F on As's site in cubic BAs (F-43m) (neutral, F relaxed off the site) was studied in r²SCAN, where its F self-force constant along the softest principal axis equals 2.9 eV/Å², its intermediate principal on-site spring constant k_mid of fluorine equals 2.9 eV/Å² and its on-site spring constant k_max of fluorine in the direction of greatest stiffness equals 24.1 eV/Å².

A fluorine-for-carbon substitution in 4H-silicon carbide (4H polytype, hexagonal (h) C site, neutral, 1 unpaired electron, F relaxed off the site) was studied in PBEsol (remark: from a small supercell, whose images affect the defect strongly; rough, as an atom is too loosely held to be harmonic), where its F self-force constant along the softest principal axis equals 1.8 eV/Å², its intermediate principal on-site spring constant k_mid of fluorine equals 5.0 eV/Å² and its on-site spring constant k_max of fluorine in the direction of greatest stiffness equals 13.0 eV/Å².

Fluorine at a substitutional site in cubic diamond (carbon) (charge state +2, 1 unpaired electron) was studied in HSE06 (remark: from a small supercell, whose images affect the defect strongly), where its F self-force constant along the softest principal axis equals 7.6 eV/Å², its intermediate principal on-site spring constant k_mid of fluorine equals 8.6 eV/Å² and its on-site spring constant k_max of fluorine in the direction of greatest stiffness equals 15.3 eV/Å².

Within HSE06, fluorine in an interstitial position in ZB gallium arsenide (charge state -1) is found to have an isotropic on-site force constant of F of 3.3 eV/Å².

Fluorine in an interstitial position in zinc-blende Ge0.5Si0.5 (ordered approximant, net defect charge -1 e) was studied in PBEsol, where its F self-force constant along the softest principal axis equals 3.4 eV/Å², its intermediate principal on-site spring constant k_mid of fluorine equals 3.4 eV/Å² and its on-site spring constant k_max of fluorine in the direction of greatest stiffness equals 4.5 eV/Å².

Within r²SCAN, a fluorine-for-arsenic substitution in ZB indium arsenide (q = +2, F displaced from the lattice site after relaxation) (remark: the host's gap nearly or wholly closes in this functional; rough, as a distortion around the defect is nearly unstable) is found to have a F self-force constant along the softest principal axis of 1.2 eV/Å², an intermediate principal on-site spring constant k_mid of fluorine of 2.4 eV/Å² and an on-site spring constant k_max of fluorine in the direction of greatest stiffness of 6.0 eV/Å².

Fluorine in an interstitial position in wurtzite zinc oxide (P63mc) (charge state -1) was studied in HSE06, where its F self-force constant along the softest principal axis equals 8.1 eV/Å², its intermediate principal on-site spring constant k_mid of fluorine equals 11.8 eV/Å² and its on-site spring constant k_max of fluorine in the direction of greatest stiffness equals 11.8 eV/Å².

Within r²SCAN, a fluorine-for-nitrogen substitution in wurtzite indium nitride (charge state +2) is found to have a F self-force constant along the softest principal axis of 2.5 eV/Å², an intermediate principal on-site spring constant k_mid of fluorine of 2.7 eV/Å² and an on-site spring constant k_max of fluorine in the direction of greatest stiffness of 2.7 eV/Å².

Within HSE06, a fluorine-for-arsenic substitution in zinc-blende aluminum arsenide (uncharged defect, fluorine relaxed away from the ideal site, effectively an interstitial with an adjacent vacancy) is found to have a F self-force constant along the softest principal axis of 2.4 eV/Å², an intermediate principal on-site spring constant k_mid of fluorine of 3.1 eV/Å² and an on-site spring constant k_max of fluorine in the direction of greatest stiffness of 9.0 eV/Å².

Within PBEsol, fluorine in an interstitial position in periclase (magnesium oxide) (charge state -1) is found to have an isotropic on-site force constant of F of 20.3 eV/Å².

Within r²SCAN, a fluorine-for-oxygen substitution in monoclinic hafnia (-1 charged defect at the triply coordinated oxygen position) (remark: sensitive to a small gap between the defect's levels) is found to have a F self-force constant along the softest principal axis of 3.4 eV/Å², an intermediate principal on-site spring constant k_mid of fluorine of 8.5 eV/Å² and an on-site spring constant k_max of fluorine in the direction of greatest stiffness of 16.8 eV/Å².

Within PBEsol, a fluorine-for-nitrogen substitution in cubic boron nitride (uncharged) (remark: from a small supercell, whose images affect the defect strongly; rough, as a distortion around the defect is nearly unstable) is found to have a F self-force constant along the softest principal axis of 3.4 eV/Å², an intermediate principal on-site spring constant k_mid of fluorine of 4.0 eV/Å² and an on-site spring constant k_max of fluorine in the direction of greatest stiffness of 4.0 eV/Å².

A fluorine-for-phosphorus substitution in cubic indium phosphide (F-43m) (q = +2, F displaced from the lattice site after relaxation) was studied in HSE06 (remark: rough, as a distortion around the defect is nearly unstable), where its F self-force constant along the softest principal axis equals 1.3 eV/Å², its intermediate principal on-site spring constant k_mid of fluorine equals 2.5 eV/Å² and its on-site spring constant k_max of fluorine in the direction of greatest stiffness equals 5.3 eV/Å².

Fluorine in an interstitial position in alpha-gallium nitride (charge state -1) was studied in HSE06, where its F self-force constant along the softest principal axis equals 11.9 eV/Å², its intermediate principal on-site spring constant k_mid of fluorine equals 15.8 eV/Å² and its on-site spring constant k_max of fluorine in the direction of greatest stiffness equals 15.8 eV/Å².

Within r²SCAN, fluorine in an interstitial position in c-boron phosphide (charge state +1) (remark: rough, as an atom is too loosely held to be harmonic; its structure depends on the supercell's size) is found to have a F self-force constant along the softest principal axis of 1.6 eV/Å², an intermediate principal on-site spring constant k_mid of fluorine of 5.7 eV/Å² and an on-site spring constant k_max of fluorine in the direction of greatest stiffness of 34.6 eV/Å².

Interstitial F in β-Ga2O3 (C2/m) (charge -1) was studied in HSE06, where its F self-force constant along the softest principal axis equals 7.5 eV/Å², its intermediate principal on-site spring constant k_mid of fluorine equals 13.5 eV/Å² and its on-site spring constant k_max of fluorine in the direction of greatest stiffness equals 15.8 eV/Å².